wurtzite GaN (space group P63mc), As on N's site next to a vacancy of Ga, charge -2, spin 1/2, about Cs symmetry, nucleus: Ga with 4 N at 1.87 to 2.00 Å, 3.93 Å from the atom with the most spin, mean of 2 alike | DD-PBE0 on HSE06 geometries (remark: the isotropic part lacks core polarization) | isotropic ⁶⁹Ga hyperfine coupling a: -15.6 MHz | axial ⁶⁹Ga hyperfine coupling b (A∥ = a + 2b): 1.19 MHz